Computed values

tetragonal YIn$_2$GaN$_4$ in I4/mmm
functional: DFT (PBEsol)
theoretical band gap: 0.0 eV

rhombohedral Al$_8$C$_4$S$_3$O in R3m, +1.5% (0001) biaxial strain
functional: GLLB-SC
theoretical band gap: 1.6 eV